Q: What does rev-vdW-DF2 give for AlH2(N(CH3)2) adsorbed on Al/Co-terminated CoAl(110)?
A: The smallest bond length between Al of the adsorbate and Co of the surface is 2.33 Å, the shortest bond from adsorbate Al to surface Al is 2.80 Å, the smallest bond length between H of the adsorbate and Co of the surface is 1.53 Å, the r(Al–N) within the adsorbate is 1.78 Å, the r(C–N) within the adsorbate is 1.45 Å and the r(Al–H) within the adsorbate is 1.97 Å.